First-principles data

r2SCAN predicts that Ag2FeI4 (space group I-42m) has a volume of 37.3 Å³/atom. Boltzmann equation in r²SCAN gives GdS2 (space group P2_1/c) (remark: without scattering by spins) a ratio of the lattice thermal conductivity in r2SCAN at 300 K in the best direction to that in the worst of 1.17, a lattice thermal conductivity in r2SCAN at 300 K in the worst direction of 2.58 W/(m K) and a mean lattice thermal conductivity at 300 K by the Boltzmann equation in r2SCAN of 2.84 W/(m K). r²SCAN+U gives spinel Fe2GeO4 (remark: without scattering by spins) a lattice thermal conductivity along c at 300 K by the Boltzmann equation in r2SCAN+U of 12.72 W/(m K). r2SCAN gives the (01-11) facet of Ag3In2 (space group P-3m1) a work function of 4.22 eV.